Calculated properties

an O vacancy in amorphous Ga-Zn oxide (Ga:Zn = 1:2) / DD-PBE0 (remark: a learned potential made the glass; not checked against measurements) / σ[ε(+2/0)], site-to-site 0.26 eV / site-to-site variation (standard deviation) of the +2/0 level, after any energetically favorable hop at each charge 0.23 eV / std. dev. over sites of the (+2/0) charge-state transition level, both charges at a fixed site 0.24 eV
N-doped amorphous Ga-Zn-O (one N_O, Ga:Zn = 1:5) / HISS (remark: a learned potential made the glass; not checked against measurements, and a related check on crystals missed; a single hole may be bound too weakly) / σ[ε(+1/0)], site-to-site 0.58 eV / σ[ε(0/-1)], site-to-site 0.39 eV / standard deviation σ of the site-resolved (+1/0) charge-state transition levels referenced to the valence-band maximum 0.60 eV / standard deviation σ of the site-resolved (0/-1) charge-state transition levels referenced to the valence-band maximum 0.40 eV
F on O's site in amorphous In-Ga oxide (In:Ga = 1:5) / r2SCAN (remark: a learned potential made the glass; not checked against measurements; some of its traps are shallow in r2SCAN, and may ionise in a larger cell) / σ[ε(+1/-1)], site-to-site 0.25 eV
an O vacancy holding two H in amorphous In-Ga-Zn oxide (In:Ga:Zn = 4:2:3) / r2SCAN (remark: a learned potential made the glass; not checked against measurements; the RPA puts such levels lower in energy) / σ[ε(+2/0)], site-to-site 0.11 eV / site-to-site variation (standard deviation) of the +2/0 level, after any energetically favorable hop at each charge 0.20 eV